Simulation summary

- orthorhombic SrAgGa (Imm2, orthorhombic): PET-OMAD-S (machine-learned potential) (remark: without LO-TO splitting) top optical phonon 153 cm⁻¹
- tetragonal InGaS2 (I4/mcm, tetragonal): LDA volume 21.3 Å³ per atom